Calculated properties

SnHfGe2O8 (P2, monoclinic) by r2SCAN meta-GGA (remark: doubtful) => directional harmonic mean hole mass ⟨1/mh*⟩⁻¹ 1.520 mₑ
MoSSe (P63mc), sheet, 1 layer by PBE+D3(BJ) => directional harmonic mean hole mass ⟨1/mh*⟩⁻¹ 0.671 mₑ
Bi4SeS3I4 (Pm, monoclinic) by AM05 (remark: doubtful: it relaxed to a cell whose proportions differ from the given one's by over 8%) => directional harmonic mean hole mass ⟨1/mh*⟩⁻¹ 0.774 mₑ, energy of mixing ΔE_mix (reference states: BiSI and BiSeI, both in space group Pnma) 1.162 meV per atom
NaAg3Ge2S6 (P1, triclinic) by GGA-PBEsol (remark: doubtful) => directional harmonic mean hole mass ⟨1/mh*⟩⁻¹ 3.216 mₑ
AlInGaPSb2 (C2221) by DFT-LDA (remark: doubtful: the gap is so narrow that the bands may be inverted) => directional harmonic mean hole mass ⟨1/mh*⟩⁻¹ 0.080 mₑ
Ga2AlP2As (P3m1, trigonal) by GGA-PBEsol => directional harmonic mean hole mass ⟨1/mh*⟩⁻¹ 0.185 mₑ, G_VRH 47.35 GPa, polycrystalline Young's modulus (Hill) 118.7 GPa, second-order elastic constant C11 152.4 GPa, second-order elastic constant C12 49.06 GPa
ordered Mg0.5Cd0.25Zn0.25O (Amm2, orthorhombic) by GGA-PBE (remark: doubtful) => directional harmonic mean hole mass ⟨1/mh*⟩⁻¹ 2.487 mₑ
BiSbSTe2 (R3m, rhombohedral), 2D sheet, 1 monolayer by PBE+D3(BJ) => directional harmonic mean hole mass ⟨1/mh*⟩⁻¹ 0.281 mₑ
ordered ZnSn0.5Si0.25Ge0.25N2 (P1, triclinic) by PBE+D3(BJ) => directional harmonic mean hole mass ⟨1/mh*⟩⁻¹ 0.478 mₑ, energy of mixing ΔE_mix (reference states: Zn2SnGeN4 and Zn2SnSiN4, both in space group Pc) 2.867 meV per atom
boron nitride (Fmm2, orthorhombic), 2D sheet, number of layers: 2 by DFT-LDA => directional harmonic mean hole mass ⟨1/mh*⟩⁻¹ 0.646 mₑ
Ga2TeSe (P63mc), sheet, 1 layer by PBE+D3(BJ) => directional harmonic mean hole mass ⟨1/mh*⟩⁻¹ 0.191 mₑ
HfSnS4 (Imma) by optB88-vdW => directional harmonic mean hole mass ⟨1/mh*⟩⁻¹ 0.722 mₑ
ordered Sn0.5Si0.5C (R3m, rhombohedral) by GLLB-SC => directional harmonic mean hole mass ⟨1/mh*⟩⁻¹ 0.406 mₑ
Mg2ZnAl2Si3N8 (Pm, monoclinic) by DFT-LDA => directional harmonic mean hole mass ⟨1/mh*⟩⁻¹ 0.991 mₑ, energy of mixing ΔE_mix (reference states: Zn3Al2Si3N8 and Mg3Al2Si3N8, both in space group Pm) -0.809 meV per atom
Al2CS (R3m, rhombohedral) by r2SCAN meta-GGA => directional harmonic mean hole mass ⟨1/mh*⟩⁻¹ 0.494 mₑ
thallium indium disulfide (I222, orthorhombic) by DFT-LDA => directional harmonic mean hole mass ⟨1/mh*⟩⁻¹ 0.532 mₑ
ordered Ga0.2Al0.8Sb (Imm2, orthorhombic) by PBE+D4 => directional harmonic mean hole mass ⟨1/mh*⟩⁻¹ 0.154 mₑ
scandium tantalate (I-4m2, tetragonal) by GGA-PBE (remark: doubtful) => directional harmonic mean hole mass ⟨1/mh*⟩⁻¹ 1.787 mₑ
SnGeTe3 (P21/c) by optB88-vdW (remark: doubtful: the gap is so narrow that the bands may be inverted) => directional harmonic mean hole mass ⟨1/mh*⟩⁻¹ 0.746 mₑ
ordered LiAl0.5In0.5Se2 (I-4, tetragonal) by GGA-PBE => directional harmonic mean hole mass ⟨1/mh*⟩⁻¹ 0.543 mₑ, G_VRH 16.13 GPa, polycrystalline Young's modulus (Hill) 41.73 GPa, frequency of the highest optical mode at Γ in the computed cell 355.2 1/cm, Poisson's ratio (Voigt–Reuss–Hill average) 0.294, polycrystalline longitudinal sound velocity 3.792 km s⁻¹
In2O3 (Pbcn) by SCAN (remark: doubtful) => directional harmonic mean hole mass ⟨1/mh*⟩⁻¹ 2.040 mₑ
ordered Na0.75Li0.25H2N (C2, monoclinic) by GGA-PBEsol => directional harmonic mean hole mass ⟨1/mh*⟩⁻¹ 3.547 mₑ, frequency of the highest optical mode at Γ in the computed cell 3384 1/cm
Nb2Se3SBr4 (Cm, monoclinic) by rev-vdW-DF2 => directional harmonic mean hole mass ⟨1/mh*⟩⁻¹ 1.598 mₑ
MoSeTe (Cm, monoclinic) by DFT-LDA => directional harmonic mean hole mass ⟨1/mh*⟩⁻¹ 1.346 mₑ